First-principles data

- Cs2SnGeF2Br4 (Pm): PBEsol (remark: doubtful: the cell and its end members may not have kept one structure) CsSnFBr₂–CsGeFBr₂ mixing energy (P21/m endmembers as reference) 1.631 meV per atom